DFT results

| formula | space group | system | functional | remark | result |
|---|---|---|---|---|---|
| amorphous InGaZnO4 of low density (5.53 g/cm³) | - | O atom (bonded to 2 Ga and 1 Zn; 2.56 Å from the defect) at an O vacancy holding two H (charge 0; as two H on metals; the missing O was bonded to 3 In and 1 Ga; nearest metals Ga at 1.9 Å, In at 2.3 Å, In at 2.4 Å, In at 2.8 Å and In at 3.6 Å) | DFT (r2SCAN) | such values missed their lab check; a learned potential made the glass; includes a lasting rearrangement of the glass | quadrupole coupling C_Q of ¹⁷O 5.28 MHz; field-gradient asymmetry η 0.62 |
| MnP-type nickel monosilicide | - | complex of a vacancy on the Si sublattice and a substitutional P impurity at the Si site (V_Si–P_Si), in the lowest-energy configuration along its migration path | DFT (r2SCAN) | a rival form or path lies close; not checked against measurements | lowest principal value of the elastic dipole (positive if it expands the crystal) -9.0 eV; middle principal value of the elastic dipole (positive if it expands the crystal) -6.6 eV; highest principal value of the elastic dipole (positive if it expands the crystal) -2.4 eV |
| clean Ru(0001) | - | tetrakis(tert-butoxo)hafnium adsorbed on a full inhibitor layer of ethanol (bound by EtOH → C2H5O* + ½ H2; 5.7 per nm²), less one molecule per cell,, at a gas pressure of 10 Pa, in a 1.57 nm² simulation cell | transition-state theory on rev-vdW-DF2//r2SCAN+rVV10 | not checked against measurements; with estimated vibrations | log10 of the equilibrium fractional coverage by the intact molecule, ignoring reactions (250 °C) -10.7 |
| wurtzite gallium nitride | P6_3mc, No. 186 | substitutional H impurity at the N site (H_N), charge-neutral defect, H relaxed from the lattice site to an interstitial-like position next to a vacancy | DFT (r2SCAN) | - | distance from H to Ga (the 2 nearest Ga among the neighbors of H and of its starting site) 1.67 Å; stretching force constant between H and Ga (the 2 nearest Ga among the neighbors of H and of its starting site) 4.0 eV/Å²; distance from H to N (the 4 nearest N among the neighbors of H and of its starting site) 2.57 Å; stretching force constant between H and N (the 4 nearest N among the neighbors of H and of its starting site) 2.4 eV/Å²; distance from H to Ga (the 3rd nearest Ga among the neighbors of H and of its starting site) 2.71 Å; stretching force constant between H and Ga (the 3rd nearest Ga among the neighbors of H and of its starting site) 0.5 eV/Å² |
| +2 charged peroxide defect (self-trapped holes) in amorphous indium gallium zinc oxide (In:Ga:Zn = 3:1:2) | - | on atoms within a few Å of an O site at the top of the valence band, originally bonded to Ga at 1.86 Å, Zn at 1.98 Å, Zn at 2.16 Å, In at 2.21 Å | HISS | a learned potential made the glass; not checked against measurements, and a related check on crystals missed; one site in one model | transition level below conduction band (+2/0) 1.66 eV; transition level above valence band (+2/0) 1.40 eV |
| slab model of the orthorhombic Pca21 HfO2 (001) surface (free-standing, 6 cation layers) | - | polar axis along c, 1×2 supercell (52 Å²) with 2 OH⁻ adsorbed on the positive surface and 2 H⁺ on the negative surface, 2 Al substituting for Hf and 1 oxygen vacancy, dopants in the outermost cation layer of the positive polar surface | PBEsol on r2SCAN+rVV10 geometries | not checked against measurements; includes a lasting rearrangement of the host; sensitive to the arrangement of H | change on doping in the vacuum-level step (polarization's positive face minus polarization's negative face) -0.95 eV |
| methylated amorphous SiO2 (a model of SiOCH), with 2.8 Si-CH3 and 1.4 OH per nm² | - | reaction C5HF6O2* + H2 → Hhfac + H* at a full inhibitor layer of hexafluoroacetylacetone (enol) (bound by Hhfac + OH* → C5HO2F6* + H2O; 0.7 per nm²), 1.45 nm² cell, gas at 10 Pa | transition-state theory on rev-vdW-DF2//r2SCAN+rVV10 | r2SCAN+rVV10 missed its lab check on layers' densities and losses; one patch of a glass that a learned potential made; the slab may have a lower form | log10 of the net rate per site in s⁻¹, ignoring competing reactions (150 °C) -18.5; log10 of the net rate per site in s⁻¹, ignoring competing reactions (250 °C) -14.6; log10 of the net rate per site in s⁻¹, ignoring competing reactions (350 °C) -12.0; log10 of the net rate per site in s⁻¹, ignoring competing reactions (450 °C) -10.2 |
| gaseous Zr(iPr)4 | - | - | PBE0-D3(BJ) | - | dipole moment 0.26 D; HOMO energy -6.33 eV; computed HOMO-LUMO gap 5.56 eV; zero-point energy 958.2 kJ/mol; standard entropy at 298 K 659 J/(mol K); harmonic wavenumber of the strongest infrared band 2996 cm-1 |
| a-InGaZnO (In:Ga:Zn = 1:1:2) | - | O atom (of a hydroxyl; neighbours Zn at 1.98 Å (which has 4 O), In at 2.19 Å (5 O), In at 2.53 Å (6 O); H at 0.970 Å; 0.97 Å from the defect) at interstitial H (charge +1; as a hydroxyl; nearest metals Zn at 2.3 Å, In at 2.6 Å, In at 2.8 Å, Ga at 2.8 Å and Zn at 3.3 Å) | LAK with a full core hole on r2SCAN geometries | such values missed their lab check; a learned potential made the glass | shift of the onset of the O K-edge absorption (relative to the same atom without the defect) 2.30 eV; shift of the centroid of the O K-edge absorption (relative to the same atom without the defect) 0.81 eV |
| uncovered monoclinic ZrO2 (-111) | - | etch step NF3(g) → 2 F (each on 1 Zr) + F (on 2 Zr) + N (on 1 O), which forms NO, where the NO is held as a cation (NF3 breaking its N-F bond), simulation cell with a 1.33 nm² cross-section parallel to the surface | transition-state theory on r2SCAN+rVV10 | not checked against measurements | log10 of the rate of crossing the barrier in s⁻¹ (from the gas at 1 Torr, per free site, 25 °C) 4.7; log10 of the rate of crossing the barrier in s⁻¹ (from the gas at 1 Torr, per free site, 250 °C) 3.4; log10 of the rate of crossing the barrier in s⁻¹ (from the gas at 1 Torr, per free site, 600 °C) 2.9; log10 of the rate constant of crossing the barrier in s⁻¹ (from the adsorbed state, 25 °C) 8.5; log10 of the rate constant of crossing the barrier in s⁻¹ (from the adsorbed state, 250 °C) 10.1; log10 of the rate constant of crossing the barrier in s⁻¹ (from the adsorbed state, 600 °C) 11.0 |
| GeO2 film on the Ge(110) substrate | - | Ge atom (bonded to 4 Ge at 2.45 to 2.48 Å; 0.8 Å into the Ge from the interface) in a stack | r2SCAN ΔSCF on HSE06 geometries | atoms' shifts narrowly missed their lab check; one small model of the interface | core-level Ge 2p binding-energy shift (relative to the mean line inside the Ge) 0.08 eV |
| a-InGaZnO (In:Ga:Zn = 2:1:2) | - | Zn atom (bonded to 3 O and 1 H; to 4 O without the defect; 1.87 Å from the defect) at an O vacancy holding one H (charge -1; as H on metal; the missing O was bonded to 1 In, 1 Ga and 1 Zn; nearest metals Ga at 1.9 Å, Zn at 1.9 Å, In at 2.2 Å, In at 3.5 Å and Ga at 3.5 Å) | DFT (r2SCAN) | not checked against measurements; a learned potential made the glass; it may ionize in a larger cell; metals trap two of the electrons, and in HSE06 such forms are almost never as stable as charge +1; without the cell's charged background, about 0.2 eV higher per unit of positive charge; with the core hole its sign may differ | initial-state Zn 1s binding-energy shift (relative to its element's mean in the defect-free film) 0.70 eV; initial-state Zn 1s binding-energy shift (relative to the same atom without the defect) 1.03 eV |